DFT results

Q: What does rSCAN give for an O-for-N substitution (site 3 of 3) in ordered Hf₀.₈Zr₀.₂N (Immm) (with 20% oxygen)?
A: The average DOS within approximately ±0.4 eV of the Fermi level is 0.336 states/eV per atom.

Q: What does revPBE give for the (112̄0) surface plane of silver indium ditelluride (R3m) (8.8 Å slab)?
A: The E_vac − E_VBM is 4.34 eV.

Task: estimate the DFT-PBEsol result for Sn substituting for Sb (next to 3 B and 1 Ga) in GaBSb2 (R3m) (1 in 14).
Answer: energy of substitution -0.26 eV

Task: estimate the AM05 result for MoVW₂ScHf (Cm).
Answer: average DOS within approximately ±0.4 eV of the Fermi level 1.178 states/eV per atom